crystal & space group & functional & formation energy [eV atom⁻¹] \\
\hline
Pt3Zn3AlSn & Amm2 & MACE-MPA-0 (machine-learned potential) & -0.42 \\
WAl2 & Fm-3m & AM05 & 0.82 \\